Within r2SCAN, KLaHf2O6 in P4/mmm, #123 (remark: doubtful: two programs disagree under PBEsol) is found to have a m_h* (harmonic average over directions) of 1.331 m0.

Within r2SCAN, ordered ZnSe0.6S0.2Te0.2 in Cm, #8 is found to have a lowest ω_opt(Γ) (< 0 if imaginary) of 50.25 cm^-1, an average electronic part of the relative permittivity of 6.554 and a long-wavelength refractive index n_∞ averaged over polarisation directions of 2.560.